1. Zr2Cu3Al in P63/mmc: r²SCAN site moments (Zr) 0.64 μB, site moments (Cu) 0.07 μB
2. monoclinic K2YNpS4 in P2/m: r2SCAN+rVV10 site moments (Np) 3.63 μB
3. tetragonal ScRh4PdGa2 in P4/mmm: r²SCAN site moments (Sc) -0.05 μB, site moments (Rh) 0.28 μB, site moments (Pd) 0.27 μB
4. monoclinic Cs2YbF5 in C2/m: r²SCAN site moments (Yb) 0.96 μB
5. monoclinic La2TcO6 in P21/c: r²SCAN site moments (Tc) 0.50 μB
6. trigonal CeH2Cl in P-3m1: r2SCAN+rVV10 site moments (Ce) 0.91 μB
7. cubic FeCo in Fd-3m: r²SCAN site moments (Fe) 2.86 μB, site moments (Co) 2.07 μB [experiment: FeCo (Pm-3m): ordered moment 2.9 μB (for Fe); FeCo (phase not stated): ordered moment 1.8 μB (for Co, average Co moment, constant over bcc Fe-Co range, polarized neutron diffraction)]
8. hexagonal K3V2Cl9 in P63/mmc: r2SCAN+U+rVV10 site moments (V) 1.70 μB
9. monoclinic CeYAc2O6 in P21/c: r2SCAN+U site moments (Ce) 0.93 μB
10. tetragonal FrEuCl3 in I4/mcm: r2SCAN+rVV10 site moments (Eu) 6.85 μB
11. tetragonal Ti4Co5Ni in P4/mmm: r²SCAN site moments (Ni) 0.72 μB
12. tetragonal Sc5Ge2Sb in I4/mcm: r²SCAN site moments (Ge) -0.03 μB, site moments (Sb) -0.05 μB